Calculated properties

Compound & Symmetry & Theory & Ionization potential [eV] \\
\hline
tetragonal LiRbSe(001) surface & #129 & r²SCAN+rVV10 & 2.64 \\